First-principles data

At the DFT-PBEsol level, the (010) surface of Pd₄Co₂Si₃ [Amm2] (15.5 Å thick film) shows an avg. NN distance rNN of 2.333 Å, a film thickness measured between the outermost atomic centers of 14.30 Å and a smallest interatomic separation of 2.253 Å.

According to DFT-PBEsol, the (010) surface of Ga₃Al₂AsSb₄ [Cm] (6.4 Å thick film) has an avg. NN distance rNN of 2.577 Å, a film thickness measured between the outermost atomic centers of 4.900 Å and a smallest interatomic separation of 2.450 Å.

According to DFT-PBE, the (010) surface of Mg2STe [Cm] (6.5 Å film) has an avg. NN distance rNN of 2.505 Å, a film thickness measured between the outermost atomic centers of 4.971 Å and a smallest interatomic separation of 2.371 Å.

At the DFT-PBEsol level, the (010) surface of ordered AlP₀.₇₅As₀.₂₅ [Cm] (7.8 Å thick film) shows an avg. NN distance rNN of 2.349 Å, a film thickness measured between the outermost atomic centers of 6.533 Å and a smallest interatomic separation of 2.324 Å.